Simulation summary

Cs<sub>4</sub>In<sub>4</sub>O<sub>7</sub> [C2, no. 5] was studied in r2SCAN+rVV10, where its net spin moment equals 0.0 μB/atom.
YPt [Cmcm] was studied in r2SCAN, where its bulk modulus B<sub>0</sub> equals 110 GPa.
Within r2SCAN, Be<sub>3</sub>Si<sub>2</sub>O<sub>7</sub> [P2<sub>1</sub>, no. 4] is found to have a shear modulus of 90 GPa and a modulus of elasticity in tension of 215 GPa.
Cs<sub>4</sub>CdBi<sub>2</sub> [R-3m, no. 166] (temperature: 300) was studied in HSE06, where its phonon thermal conductivity along c at 300 K from Boltzmann transport calculations with the HSE06 hybrid functional equals 0.29 W/m-K.
Within r2SCAN, the (10-1) Zr<sub>2</sub>Al<sub>5</sub>Si surface [P2<sub>1</sub>/m, no. 11] is found to have a surface formation energy of 1.6 J/m^2.
RuIr3O8 [Immm] was studied in r2SCAN, for the best-conducting or the mean polarisation (remark: above a zero of ε1 at 1.95 eV that is too damped to count), where its lowest plasmon energy (best-conducting or mean polarization) equals 8.70 eV.
ZnIn2GeN4 [Pmn21] was studied in r2SCAN+rVV10, where its net spin moment equals 0.0 μB/atom.
Hf<sub>7</sub>TeO<sub>16</sub> [P1, no. 1] (temperature: 300) was studied in Boltzmann equation in PET-MAD, on a structure that the potential relaxed and DFT didn't, where its wave-like tunneling fraction of κ<sub>L</sub> at 300 K from the Boltzmann transport equation with a machine learning potential equals 8.12 %, its relative weight of the four-phonon channel in the scattering of phonons that carry heat, from MLIP-based Boltzmann transport at 300 K equals 2.9 %, its phonon MFP at 50% of cumulative κ<sub>L</sub> at 300 K from the Boltzmann transport equation with an MLIP equals 38.6 nm, its κ<sub>lat</sub> (a axis, 300 K, MLIP-BTE) equals 7.84 W/m-K, its κ<sub>lat</sub> along the b axis at 300 K from the phonon Boltzmann equation with a machine-learned potential equals 8.41 W/m-K and its phonon thermal conductivity along the c axis at 300 K from the BTE with an ML potential equals 5.24 W/m-K.
Within r2SCAN with the gap of HSE06, with independent particles, Ba<sub>2</sub>CaO<sub>3</sub> [P-3m1, no. 164] is found to have a highest principal refractive index n<sub>max</sub> (532 nm) of 1.97.
Within the Bethe-Salpeter equation (on r2SCAN's bands, from G0W0's gap), RbErSbF7 [Cmcm] (gap: G0W0) (remark: 4f levels left out) is found to have a theoretical energy of the lowest optically active exciton (with E<sub>g</sub> from G0W0) of 6.22 eV.
ordered Ga<sub>0.125</sub>Al<sub>0.875</sub>N [Cm, no. 8] was studied in HSE06, where its theoretical energy gap including spin-orbit interaction equals 5.24 eV, its crystallographic density D<sub>x</sub> equals 3.66 g/cm^3 and its energy above the convex hull of competing phases equals 3 meV atom⁻¹.
IrTe2 [P-3m1] was studied in r2SCAN+D4, where its bulk modulus B<sub>0</sub> equals 62 GPa. Experimentally, IrTe2 (P-3m1) has a bulk modulus of 132 GPa.